Calculated properties

With RPBE//rev-vdW-DF2, we obtain for the reaction Hf(NH3)Cp2Cl* → HfCp2Cl* + NH3* on Hf/N-terminated HfN(100) an activation energy from the adsorbed reactant of 0.70 eV.